Computed values

1. Bi (0001) [R-3m] on top of BiOF (001) [P4/nmm]: r2SCAN+rVV10 smallest cross-interface atomic separation 3.29 Å, interface dipole Δ -0.214 eV
2. Y2C (0001) [R-3m] on top of SiSe2 (010) [Ibam]: r2SCAN+rVV10 smallest cross-interface atomic separation 2.83 Å, interface dipole Δ -0.332 eV
3. FeSe2 (010) [Pnnm] on top of SiO2 (10-10) [P3221]: r2SCAN+rVV10 smallest cross-interface atomic separation 1.94 Å
4. Au (111) [Fm-3m] on top of KAs (010) [P212121], coincidence cell 2: r2SCAN+rVV10 smallest cross-interface atomic separation 2.63 Å, interface dipole Δ 3.11 eV
5. ZrMo2 (100) [Fd-3m] on top of Cu3VS4 (100) [P-43m]: r2SCAN+rVV10 smallest cross-interface atomic separation 2.41 Å, interface dipole Δ -1.54 eV
6. CsAu (110) [Pm-3m] on top of Ge (100) [Fd-3m], coincidence cell 2: r2SCAN+rVV10 smallest cross-interface atomic separation 2.46 Å, interface dipole Δ -2.36 eV
7. Au (100) [Fm-3m] on top of Ge (100) [Fd-3m]: r2SCAN+rVV10 smallest cross-interface atomic separation 2.52 Å, interface dipole Δ 0.531 eV
8. Fm-3m Au(100) on Pm-3m Mg3NF3(100): r2SCAN+rVV10 smallest cross-interface atomic separation 2.39 Å, interface dipole Δ 1.86 eV
9. BaAg2 (011) [Imma] on top of MnF2 (101) [P42/mnm]: r2SCAN+rVV10 smallest cross-interface atomic separation 2.64 Å, interface dipole Δ -0.994 eV
10. Tc (0001) [P63/mmc] on top of Li3PO4 (100) [Pnma]: r2SCAN+rVV10 smallest cross-interface atomic separation 2.36 Å, interface dipole Δ 1.79 eV
11. FeAl6 (001) [Cmcm] on top of MoS2 (0001) [P63/mmc]: r2SCAN+rVV10 smallest cross-interface atomic separation 2.42 Å, interface dipole Δ -0.507 eV
12. RuAl (100) [Pm-3m] on top of Ba2PCl (10-14) [R-3m]: r2SCAN+rVV10 smallest cross-interface atomic separation 2.31 Å, interface dipole Δ 2.49 eV